Calculated properties

When a surface Al atom (bonded to F and 3 O; 1.5 Å below the adsorbate-free surface's top heavy atom) beside reacted SiHCl3 (split into Cl2HSi (on O) and Cl (on Al)) on amorphous Al2O3 with 7.2 F per nm² (coverage 0.90 per nm²) is calculated with r²SCAN+rVV10 (remark: one small patch, and a learned potential made the glass; the surface is metastable, as it has a lower form; other products may be lower), the r(Al-F) is 1.65 angstrom, the smallest bonded Al–O distance is 1.73 angstrom and the longest Al–O bond length is 1.88 angstrom.